Calculated properties

monoclinic Sn2CdCaRb4 (C2/m); PET-OMAD-S (machine-learned potential); shear modulus (VRH average): 5.95 GPa; polycrystalline Young's modulus (Hill): 15.27 GPa; ω_max(Γ) of the simulation cell: 212.6 1/cm; alloy formation enthalpy from the Cmcm parent compounds Rb2CdSn and Rb2CaSn: -20.93 meV atom⁻¹; Poisson's ratio (Voigt–Reuss–Hill average): 0.284; longitudinal wave speed cL in a polycrystal: 2.373 km/s
trigonal Sc2YS3 (P-3m1); SevenNet-0 (machine-learned potential); shear modulus (VRH average): 28.91 GPa; polycrystalline Young's modulus (Hill): 78.46 GPa; elastic constant C11: 130.5 GPa; elastic constant C12: 64.45 GPa; elastic constant C13: 81.46 GPa; elastic constant C33: 106.3 GPa
monoclinic CdMgI4 (P2/m); DFT-LDA; shear modulus (VRH average): 11.61 GPa; polycrystalline Young's modulus (Hill): 29.73 GPa; Poisson's ratio (Voigt–Reuss–Hill average): 0.281
cubic SmN (Fm-3m); MACE-MPA-0 (machine-learned potential); shear modulus (VRH average): 104.5 GPa; polycrystalline Young's modulus (Hill): 254.8 GPa; elastic constant C11: 285.3 GPa; elastic constant C12: 84.10 GPa; elastic constant C44: 107.2 GPa; Poisson's ratio (Voigt–Reuss–Hill average): 0.219
monoclinic Pd3Se4 (C2/m); PET-OMAD-S (machine-learned potential); shear modulus (VRH average): 22.25 GPa; polycrystalline Young's modulus (Hill): 61.59 GPa; Poisson's ratio (Voigt–Reuss–Hill average): 0.384; longitudinal wave speed cL in a polycrystal: 3.846 km/s; aggregate shear-wave velocity VS: 1.667 km/s; Debye temperature (elastic): 210.7 K
tetragonal GaZnIr2 (P4/mmm); MACE-MPA-0 (machine-learned potential); shear modulus (VRH average): 85.13 GPa; polycrystalline Young's modulus (Hill): 227.0 GPa; elastic constant C11: 322.7 GPa; elastic constant C12: 186.8 GPa; elastic constant C13: 183.2 GPa; elastic constant C33: 293.0 GPa
LaPtNi2Pd2 (Cmmm); MACE-MPA-0 (machine-learned potential); shear modulus (VRH average): 56.05 GPa; polycrystalline Young's modulus (Hill): 147.1 GPa; alloy formation enthalpy from the Cmmm parent compounds LaPtPd4 and LaPtNi4: 20.85 meV atom⁻¹; Poisson's ratio (Voigt–Reuss–Hill average): 0.312; longitudinal wave speed cL in a polycrystal: 4.403 km/s; aggregate shear-wave velocity VS: 2.301 km/s
tetragonal Cu2MgI4 (I-42m); GGA-PBEsol; shear modulus (VRH average): 10.14 GPa; polycrystalline Young's modulus (Hill): 26.29 GPa; elastic constant C11: 32.00 GPa; elastic constant C12: 20.44 GPa; elastic constant C13: 16.19 GPa; elastic constant C33: 26.32 GPa
Li6TaNbO8 (Pm); SevenNet-l3i5 (machine-learned potential); shear modulus (VRH average): 28.00 GPa; polycrystalline Young's modulus (Hill): 72.31 GPa; ω_max(Γ) of the simulation cell: 803.0 1/cm; alloy formation enthalpy from the Pmn21 parent compounds Li3NbO4 and Li3TaO4: 0.003 meV atom⁻¹; Poisson's ratio (Voigt–Reuss–Hill average): 0.291; longitudinal wave speed cL in a polycrystal: 4.929 km/s
tetragonal Al2Se2Te (I4_1md); GGA-PBEsol; shear modulus (VRH average): 16.71 GPa; polycrystalline Young's modulus (Hill): 40.65 GPa; elastic constant C11: 55.41 GPa; elastic constant C12: 10.64 GPa; elastic constant C13: 11.19 GPa; elastic constant C33: 40.13 GPa
rhombohedral AuBa2P (R-3m); MACE-MPA-0 (machine-learned potential); shear modulus (VRH average): 9.12 GPa; polycrystalline Young's modulus (Hill): 24.26 GPa; elastic constant C11: 41.16 GPa; elastic constant C12: 17.39 GPa; elastic constant C13: 17.80 GPa; elastic constant C33: 28.44 GPa
trigonal AlIn5N4P2 (P3m1); PET-OMAD-S (machine-learned potential); shear modulus (VRH average): 32.99 GPa; polycrystalline Young's modulus (Hill): 89.36 GPa; elastic constant C11: 138.1 GPa; elastic constant C12: 79.91 GPa; elastic constant C13: 73.80 GPa; elastic constant C33: 198.8 GPa
cubic Li7Na (Im-3m); PET-OMat-S (machine-learned potential); shear modulus (VRH average): 4.15 GPa; polycrystalline Young's modulus (Hill): 11.17 GPa; elastic constant C11: 13.39 GPa; elastic constant C12: 11.60 GPa; elastic constant C44: 9.93 GPa; ω_max(Γ) of the simulation cell: 299.6 1/cm
monoclinic Sn6ZrHfS16 (Cm); PET-MAD-S 1.6+D3(BJ) (machine-learned potential); shear modulus (VRH average): 21.17 GPa; polycrystalline Young's modulus (Hill): 53.34 GPa; ω_max(Γ) of the simulation cell: 371.9 1/cm; alloy formation enthalpy from the P3m1 parent compounds ZrSn3S8 and HfSn3S8: -0.378 meV atom⁻¹; Poisson's ratio (Voigt–Reuss–Hill average): 0.260
orthorhombic SnNi6Rh8Ge (Cmmm); MACE-MPA-0 (machine-learned potential); shear modulus (VRH average): 75.61 GPa; polycrystalline Young's modulus (Hill): 202.7 GPa; ω_max(Γ) of the simulation cell: 238.7 1/cm; alloy formation enthalpy from the I4/mmm parent compounds Rh4Ni3Ge and Rh4Ni3Sn: 9.641 meV atom⁻¹; Poisson's ratio (Voigt–Reuss–Hill average): 0.340; longitudinal wave speed cL in a polycrystal: 5.418 km/s
Fe2Pd6Au (Fmmm); MACE-MPA-0 (machine-learned potential); shear modulus (VRH average): 55.72 GPa; polycrystalline Young's modulus (Hill): 149.5 GPa; Poisson's ratio (Voigt–Reuss–Hill average): 0.342; longitudinal wave speed cL in a polycrystal: 4.474 km/s; aggregate shear-wave velocity VS: 2.194 km/s; Debye temperature (elastic): 296.8 K
tetragonal SnZrSiGeO8 (I-4m2); r²SCAN; shear modulus (VRH average): 93.52 GPa; polycrystalline Young's modulus (Hill): 244.1 GPa; elastic constant C11: 367.4 GPa; elastic constant C12: 66.24 GPa; elastic constant C13: 147.0 GPa; elastic constant C33: 462.1 GPa
Hg4S3Se (Pmn21); PET-OMat-S (machine-learned potential); shear modulus (VRH average): 15.33 GPa; polycrystalline Young's modulus (Hill): 41.45 GPa; Poisson's ratio (Voigt–Reuss–Hill average): 0.352; longitudinal wave speed cL in a polycrystal: 3.037 km/s; aggregate shear-wave velocity VS: 1.453 km/s; Debye temperature (elastic): 160.3 K
monoclinic Zn2RuLa4 (C2/m); PET-OMAD-S (machine-learned potential); shear modulus (VRH average): 13.53 GPa; polycrystalline Young's modulus (Hill): 37.49 GPa; Poisson's ratio (Voigt–Reuss–Hill average): 0.385; longitudinal wave speed cL in a polycrystal: 3.088 km/s; aggregate shear-wave velocity VS: 1.335 km/s; Debye temperature (elastic): 154.4 K
tetragonal Ag3MnS4 (I-42m); SevenNet-0 (machine-learned potential); shear modulus (VRH average): 9.82 GPa; polycrystalline Young's modulus (Hill): 27.99 GPa; elastic constant C11: 67.64 GPa; elastic constant C12: 60.54 GPa; elastic constant C13: 58.01 GPa; elastic constant C33: 73.74 GPa
hexagonal Ni3GeSi (P-6m2); SevenNet-0 (machine-learned potential); shear modulus (VRH average): 37.20 GPa; polycrystalline Young's modulus (Hill): 104.1 GPa; elastic constant C11: 239.1 GPa; elastic constant C12: 180.1 GPa; elastic constant C13: 112.4 GPa; elastic constant C33: 260.0 GPa
monoclinic HgZnCd4S3Te3 (Cm); Stillinger-Weber (force field); shear modulus (VRH average): 24.23 GPa; polycrystalline Young's modulus (Hill): 63.14 GPa; ω_max(Γ) of the simulation cell: 391.8 1/cm; alloy formation enthalpy from the Cm parent compounds Cd4Hg2S3Te3 and Cd4Zn2S3Te3: -4.371 meV atom⁻¹; Poisson's ratio (Voigt–Reuss–Hill average): 0.303; longitudinal wave speed cL in a polycrystal: 3.814 km/s
rhombohedral Cu4Ag2Ni (R3m); EAM (force field); shear modulus (VRH average): 29.63 GPa; polycrystalline Young's modulus (Hill): 81.97 GPa; elastic constant C11: 153.3 GPa; elastic constant C12: 89.25 GPa; elastic constant C13: 89.67 GPa; elastic constant C33: 224.4 GPa
orthorhombic BiIn4Ag2SbTe4 (C222); r²SCAN; shear modulus (VRH average): 15.44 GPa; polycrystalline Young's modulus (Hill): 41.09 GPa; alloy formation enthalpy from the I-4m2 parent compounds AgIn2SbTe2 and AgIn2BiTe2: 0.852 meV atom⁻¹; Poisson's ratio (Voigt–Reuss–Hill average): 0.331; longitudinal wave speed cL in a polycrystal: 3.197 km/s; aggregate shear-wave velocity VS: 1.606 km/s
monoclinic Zr2SeS3 (Pm); rVV10; shear modulus (VRH average): 23.40 GPa; polycrystalline Young's modulus (Hill): 58.10 GPa; Poisson's ratio (Voigt–Reuss–Hill average): 0.241
VWO5 (P4/n); PET-OMat-S (machine-learned potential); shear modulus (VRH average): 18.14 GPa; polycrystalline Young's modulus (Hill): 46.52 GPa; elastic constant C11: 135.5 GPa; elastic constant C12: 41.72 GPa; elastic constant C13: 27.00 GPa; elastic constant C33: 18.95 GPa
hexagonal Ru2Cr (P6_3/mmc); PET-OMat-S (machine-learned potential); shear modulus (VRH average): 127.8 GPa; polycrystalline Young's modulus (Hill): 331.4 GPa; elastic constant C11: 486.3 GPa; elastic constant C12: 226.5 GPa; elastic constant C13: 137.0 GPa; elastic constant C33: 473.0 GPa
monoclinic Al2Hg3ZnBa2Ge2 (C2); PET-OMat-S (machine-learned potential); shear modulus (VRH average): 20.44 GPa; polycrystalline Young's modulus (Hill): 52.71 GPa; ω_max(Γ) of the simulation cell: 205.2 1/cm; alloy formation enthalpy from the Imm2 parent compounds BaZn2AlGe and BaHg2AlGe: -17.41 meV atom⁻¹; Poisson's ratio (Voigt–Reuss–Hill average): 0.290; longitudinal wave speed cL in a polycrystal: 3.037 km/s
Zr5GaIn2 (I4/mcm); PET-OMat-S (machine-learned potential); shear modulus (VRH average): 40.91 GPa; polycrystalline Young's modulus (Hill): 108.0 GPa; elastic constant C11: 175.3 GPa; elastic constant C12: 74.12 GPa; elastic constant C13: 54.28 GPa; elastic constant C33: 181.8 GPa
RbKC2 (Pnma); PET-MAD-S 1.6 (machine-learned potential); shear modulus (VRH average): 9.90 GPa; polycrystalline Young's modulus (Hill): 25.64 GPa; Poisson's ratio (Voigt–Reuss–Hill average): 0.294; longitudinal wave speed cL in a polycrystal: 3.750 km/s; aggregate shear-wave velocity VS: 2.025 km/s; Debye temperature (elastic): 228.5 K
monoclinic W2O3I4 (C2/m); rVV10; shear modulus (VRH average): 27.91 GPa; polycrystalline Young's modulus (Hill): 70.47 GPa; Poisson's ratio (Voigt–Reuss–Hill average): 0.262
tetragonal CdCsAs (P4/nmm); PET-OMAD-S (machine-learned potential); shear modulus (VRH average): 13.30 GPa; polycrystalline Young's modulus (Hill): 32.71 GPa; elastic constant C11: 50.00 GPa; elastic constant C12: 7.89 GPa; elastic constant C13: 11.82 GPa; elastic constant C33: 25.24 GPa